{"formula": "diamond-cubic germanium", "sg": "Fd-3m, #227", "case": "complex formed by substitutional B and the Li interstitial, exp. lattice, q = 0, C3v", "xc": "RPBE", "remark": "may depend on the cell's size and k-points", "bond length Li-B (at the defect) [Å]": 2.298, "mean distance from B to 4 Ge neighbours (for the defect's B) [Å]": 2.174}